Computed values

Mn2YC2 (I4/mmm, tetragonal), no spin | PBEsol | DOS near E<sub>F</sub> (about ±0.4 eV) 0.894 states/eV per atom | energy difference ΔE with respect to the ferromagnetically initialised state 10.06 meV per Mn atom
Co<sub>6</sub>NiPd (Pm, monoclinic), Pm ordered phase, 67% dissimilar pairs | r2SCAN | DOS near E<sub>F</sub> (about ±0.4 eV) 0.781 states/eV per atom | spin polarization around the Fermi energy -67.15 % | maximum spin magnetic moment on a single atom 1.961 μ_B | energy relative to the ordered Pmm2 structure -2.196 meV atom⁻¹
YTaN2 (P3m1), P3m1 order with 12% unlike pairs | r2SCAN | DOS near E<sub>F</sub> (about ±0.4 eV) 0.285 states/eV per atom | energy relative to the ordered P63/mmc structure 260.5 meV atom⁻¹
NbFe2Au8 (C2/m) | HSE06 | DOS near E<sub>F</sub> (about ±0.4 eV) 0.319 states/eV per atom | spin polarization around the Fermi energy -14.24 % | maximum spin magnetic moment on a single atom 3.431 μ_B
LaRuMnSi<sub>2</sub> (I-4m2, tetragonal) | PBEsol | DOS near E<sub>F</sub> (about ±0.4 eV) 0.619 states/eV per atom | spin polarization around the Fermi energy -20.18 % | maximum spin magnetic moment on a single atom 2.481 μ_B
TiB<sub>12</sub> (Fm-3m, cubic), using the HfB<sub>12</sub> cell parameters | LAK | DOS near E<sub>F</sub> (about ±0.4 eV) 0.139 states/eV per atom
Fe<sub>3</sub>Pt<sub>2</sub>Pd (Imma, orthorhombic), magnetic moments reversed on every other (110) plane | r2SCAN | DOS near E<sub>F</sub> (about ±0.4 eV) 0.849 states/eV per atom | maximum spin magnetic moment on a single atom 3.333 μ_B | ΔE relative to the FM-initialized calculation 82.29 meV per Fe atom
Mg<sub>5</sub>CoS<sub>6</sub> (C2/m, monoclinic) | optB88-vdW | DOS near E<sub>F</sub> (about ±0.4 eV) 0.473 states/eV per atom | spin polarization around the Fermi energy -40.93 % | maximum spin magnetic moment on a single atom 2.254 μ_B